DFT results

With r2SCAN + spin-orbit coupling, we obtain for monoclinic BaTiV2O8 (barium titanium vanadium oxide) [No. 12] a magnitude of the valence-band spin splitting of 0.00 meV, a valence-band spin-splitting constant of 0.00 eV Å, a CB spin splitting of 0.00 meV and a linear spin-splitting coefficient of the conduction band of 0.00 eV Å.
With r2SCAN + spin-orbit coupling, we obtain for monoclinic C6H6Cl2KNO3S [No. 14] a magnitude of the valence-band spin splitting of 0.00 meV, a valence-band spin-splitting constant of 0.00 eV Å, a CB spin splitting of 0.00 meV and a linear spin-splitting coefficient of the conduction band of 0.00 eV Å.
With r2SCAN + spin-orbit coupling, we obtain for rhombohedral calcium zirconate [No. 148] a magnitude of the valence-band spin splitting of 0.00 meV, a valence-band spin-splitting constant of 0.00 eV Å, a CB spin splitting of 0.00 meV and a linear spin-splitting coefficient of the conduction band of 0.00 eV Å.
Calculations on monoclinic Cs3Rb2I5 (cesium rubidium iodide) [No. 12] with r2SCAN + spin-orbit coupling yield a magnitude of the valence-band spin splitting of 0.00 meV, a valence-band spin-splitting constant of 0.00 eV Å, a CB spin splitting of 0.00 meV and a linear spin-splitting coefficient of the conduction band of 0.00 eV Å.